Simulation summary

At the r²SCAN on HSE06 geometries level, Ta on Hf's site next to Zr on Hf's site in monoclinic HfO2 (space group P21/c) (charge 0, spin 1/2, about C1 symmetry, nucleus: Hf with 7 O at 2.04 to 2.25 Å, 3.44 Å from the atom with the most spin) (remark: hardly checked against measurements for such a metal; the isotropic part lacks core polarization) shows a ¹⁷⁷Hf Fermi contact hyperfine interaction of 6.66 MHz and a ¹⁷⁷Hf dipolar HFC A_dip (A∥ = A_iso + 2A_dip) of 0.37 MHz. At the HSE level, the (C_{O}–Al_{Zr}) defect complex in ordered Hf0.5Zr0.5O2 (space group Pc) (polar orthorhombic phase, Hf and Zr in alternate (001) planes, charge 0, spin 1/2, on the O site with 1 Hf and 2 Zr at a mean 2.11 Å, about C1 symmetry, nucleus: Hf with 7 O at 2.03 to 2.84 Å and 1 C at 2.31 Å, 2.31 Å from the atom with the most spin) (remark: the isotropic part lacks core polarization) shows a ¹⁷⁷Hf Fermi contact hyperfine interaction of -27.0 MHz and a ¹⁷⁷Hf dipolar HFC A_dip (A∥ = A_iso + 2A_dip) of 0.50 MHz.